## melt-quenched amorphous InGaZnO4 (quench rate 270 K/ps), Zn atom (bonded to 4 O; 3.18 Å from the defect) at interstitial H (charge -1; as H on metal; nearest metals In at 1.8 Å, In at 1.9 Å, In at 2.6 Å, Zn at 3.2 Å and In at 3.6 Å)
HSE06 on r2SCAN geometries results
remark: such values missed their lab check; a learned potential made the glass; usually not the lowest form at this charge; the sign means little, as η is near 1
C_Q(⁶⁷Zn): 23.0 MHz